{"formula": "CuLiS", "sg": "F-43m, No. 216", "xc": "PBEsol+U", "bulk modulus [GPa]": 72}
{"formula": "ordered AlP0.25As0.75", "sg": "Amm2, No. 38", "xc": "GGA-PBEsol", "bulk modulus [GPa]": 76}
{"formula": "gallium(II) sulfide (GaS)", "sg": "R-3m, No. 166", "xc": "PBE+D3(BJ)", "bulk modulus [GPa]": 34, "experiment": "GaS (P63/mmc): bulk modulus = 37 GPa"}
{"formula": "α-quartz silica", "xc": "MACE-MPA-0 (machine-learned potential)", "bulk modulus [GPa]": 35, "experiment": "bulk modulus = 36.6 GPa (quartz, isotropic polycrystalline average)"}
{"formula": "TiRuTe", "sg": "F-43m", "case": "on the lattice of TiFeTe", "xc": "GGA-PBEsol", "bulk modulus [GPa]": 279}
{"formula": "manganese (Mn)", "sg": "Fm-3m, No. 225", "xc": "SevenNet-0 (machine-learned potential)", "bulk modulus [GPa]": 253, "experiment": "Mn (I-43m): bulk modulus = 118 GPa (293 K)"}
{"formula": "Hf2SiN4", "sg": "Imma, No. 74", "xc": "MACE-MPA-0 (machine-learned potential)", "bulk modulus [GPa]": 207}
{"formula": "AlCrTiC", "sg": "P-6m2, No. 187", "case": "P3m1 configuration, 0% heteroatomic pairs", "xc": "MACE-MPA-0 (machine-learned potential)", "bulk modulus [GPa]": 161}
{"formula": "Re2Mn2O7", "sg": "Fd-3m, No. 227", "xc": "PET-OMat-S (machine-learned potential)", "bulk modulus [GPa]": 165}
{"formula": "PbTiBa2O6", "sg": "P4/mmm, No. 123", "xc": "SevenNet-l3i5 (machine-learned potential)", "bulk modulus [GPa]": 120}
{"formula": "W2Pt", "sg": "Fm-3m", "xc": "EAM (force field)", "bulk modulus [GPa]": 208}
{"formula": "Li2NiO2", "sg": "Immm", "xc": "rev-vdW-DF2", "bulk modulus [GPa]": 99}